First-principles data

* HfO2:Sc (12.5 cat%) in the monoclinic P21/c phase with compensating V_O on 3.12% of sites, on a (111) polar-phase template at +2% epitaxial strain, in its own energetically favored orientation, one Hf28Sc4O62 quasirandom configuration: r2SCAN (remark: not checked against measurements) shortest axis of the pseudocubic unit cell 4.963 Å, middle pseudocubic lattice parameter 5.118 Å, longest edge of the pseudocubic cell 5.306 Å